{"compound": "ilmenite-type ZnGeO₃", "space_group": "R3̄, rhombohedral", "system": "Mn on the Ge site, 1 out of 8", "method": "DFT (PBEsol)", "net spin moment of the cell [μB]": 3, "largest spin moment on one atom [μB]": 2.493}
{"compound": "scheelite-type CaMoO4", "space_group": "I41/a", "system": "N substituting for O, 6.25% N", "method": "DFT (PBEsol)", "net spin moment of the cell [μB]": 1, "largest spin moment on one atom [μB]": 0.457}
{"compound": "monoclinic Sc₂O₃", "system": "Fe on the Sc site (site 3 of 3), 1 out of 12", "method": "r2SCAN meta-GGA", "net spin moment of the cell [μB]": 5, "largest spin moment on one atom [μB]": 3.974}
{"compound": "orthorhombic FePt₂Ni₅", "space_group": "Cmmm, orthorhombic", "system": "neutral O interstitial, periodic cell with 32 atoms", "method": "HSE06 hybrid DFT", "remark": "doubtful", "net spin moment of the cell [μB]": 35.41}
{"compound": "tetragonal CdAs₂", "space_group": "I4₁22, tetragonal", "system": "In on the As site, 1 out of 16", "method": "r2SCAN+D4", "net spin moment of the cell [μB]": 0.000, "largest spin moment on one atom [μB]": 0.000}
{"compound": "tetragonal BiSeO", "space_group": "I4/mmm, tetragonal", "system": "As on the Se site, 1 out of 10", "method": "MS0", "net spin moment of the cell [μB]": 1, "largest spin moment on one atom [μB]": 0.194}
{"compound": "Mn2Pd3", "space_group": "I4/mmm", "system": "Pt substituting for Pd (next to 5 Mn and 9 Pd), 16.7% Pt", "method": "OFR2", "remark": "not the ground state", "net spin moment of the cell [μB]": 18.25, "largest spin moment on one atom [μB]": 4.017}
{"compound": "hexagonal Ca₃NSb", "space_group": "P6₃/mmc, hexagonal", "system": "Sn on the Sb site, 1 out of 6", "method": "DD-RSH-CAM", "remark": "doubtful", "net spin moment of the cell [μB]": 0.250, "largest spin moment on one atom [μB]": 0.037}